{"compound": "Fe2MoV", "space_group": "P4/mmm, No. 123", "method": "DFT-r2SCAN", "quadrupole coupling size (Mo) [MHz]": 0.555, "highest NQR line (Mo) [MHz]": 0.167, "field gradient Vzz (Fe) [×10²¹ V/m²]": -0.93, "field gradient's asymmetry (Fe)": 0.00}
{"compound": "V5Ga4", "space_group": "I4/mmm", "method": "DFT-r2SCAN", "net moment [μB per atom]": 0.00}
{"compound": "MgMn2O4", "space_group": "I41/amd, No. 141", "method": "r2SCAN+U", "bulk over shear modulus": 2.36, "longitudinal sound speed [km/s]": 7.26, "transverse sound speed [km/s]": 3.78, "mean sound speed [km/s]": 4.23, "Debye temperature [K]": 567, "minimum lattice thermal conductivity [W/(m K)]": 1.7}
{"compound": "FeSn2F6", "space_group": "P21/c", "method": "r2SCAN+U", "largest spin moment within a sphere [μB]": 3.47, "mean spin splitting in the top 1 eV of filled states [eV]": 0.000, "mean spin splitting in the bottom 1 eV of empty states [eV]": 0.019, "best other order less best altermagnet [meV per magnetic atom]": 0.0}
{"compound": "Al5Co6Ga", "space_group": "Cmmm, No. 65", "method": "DFT-r2SCAN", "remark": "metallic, and in good metals electrons carry most of the heat", "bulk over shear modulus": 1.36, "longitudinal sound speed [km/s]": 7.18, "transverse sound speed [km/s]": 4.37, "mean sound speed [km/s]": 4.83, "Debye temperature [K]": 639, "minimum lattice thermal conductivity [W/(m K)]": 1.7}
{"compound": "MnO24P6Sn2Ti3", "space_group": "R3, No. 146", "method": "r2SCAN+U", "elastic constant (C15) [GPa]": -3.4}
{"compound": "FLaTe", "space_group": "P4/nmm, No. 129", "method": "r2SCAN shifted to the HSE06 gap", "refractive index at long wavelengths": 2.74, "electronic permittivity": 7.48, "refractive index at 589 nm": 3.14, "birefringence at long wavelengths": 0.199, "birefringence at 589 nm": 0.383, "onset of direct absorption at 1 per μm [eV]": 1.73}
{"compound": "BaBeCl4", "space_group": "P21/m", "method": "r2SCAN+rVV10", "energy above hull [meV/atom]": 21, "cohesive energy [eV/atom]": 4.25, "density [g/cm³]": 2.90}